Simulation summary

rhombohedral ZnIn<sub>2</sub>S<sub>4</sub> (space group R3m, rhombohedral), two-dimensional crystal, N = 2 layers by PBE+D3(BJ) → mean distance to the nearest neighbour 2.437 Å, height between the outermost atoms 21.81 Å, mean spacing of the layers 12.34 Å
ScAlCTe (space group R3m), (11-20) surface, 11.4 Å film by PBEsol → mean distance to the nearest neighbour 2.125 Å, distance between the film's outermost nuclei 10.79 Å, shortest distance between two atoms 1.847 Å
rock-salt TiN (space group Fm-3m, cubic), (110) surface, 5.9 Å thick film by PBEsol → mean distance to the nearest neighbour 2.001 Å, distance between the film's outermost nuclei 4.408 Å, shortest distance between two atoms 1.964 Å
B1 CdO, (110) surface, 6.6 Å thick film by r2SCAN → mean distance to the nearest neighbour 2.260 Å, distance between the film's outermost nuclei 4.858 Å, shortest distance between two atoms 2.253 Å
CuTiSn (space group P6<sub>3</sub>mc, hexagonal), (10-10) surface, 3.8 Å thick film by PBE → mean distance to the nearest neighbour 2.710 Å, distance between the film's outermost nuclei 2.811 Å, shortest distance between two atoms 2.598 Å
Sb4S3Se3 (space group Pm), sheet, 2 layers by PBE+D3(BJ) → mean distance to the nearest neighbour 2.590 Å, height between the outermost atoms 10.95 Å, mean spacing of the layers 5.787 Å
ordered InAs<sub>0.6</sub>Sb<sub>0.4</sub> (space group I-4m2, tetragonal), (100) surface, 4.4 Å thick film by r2SCAN → mean distance to the nearest neighbour 2.656 Å, distance between the film's outermost nuclei 3.385 Å, shortest distance between two atoms 2.587 Å
MgHf2O5 (space group Cmcm), (001) surface, 5.2 Å film by r2SCAN → mean distance to the nearest neighbour 1.923 Å, distance between the film's outermost nuclei 4.309 Å, shortest distance between two atoms 1.833 Å
wurtzite AlAs (space group P63mc), (10-10) surface, 14.0 Å film by r2SCAN → mean distance to the nearest neighbour 2.424 Å, distance between the film's outermost nuclei 12.02 Å, shortest distance between two atoms 2.345 Å
YScInN<sub>3</sub> (space group Imm2, orthorhombic), (010) surface, 7.1 Å thick film by r2SCAN → mean distance to the nearest neighbour 2.293 Å, distance between the film's outermost nuclei 4.707 Å, shortest distance between two atoms 2.239 Å
In2Al3As4Sb (space group R3m), (11-20) surface, 6.3 Å film by PBEsol → mean distance to the nearest neighbour 2.505 Å, distance between the film's outermost nuclei 4.963 Å, shortest distance between two atoms 2.429 Å
Mg2Zn (space group C2/c), (110) surface, 8.6 Å film by PBE → mean distance to the nearest neighbour 2.882 Å, distance between the film's outermost nuclei 7.697 Å, shortest distance between two atoms 2.806 Å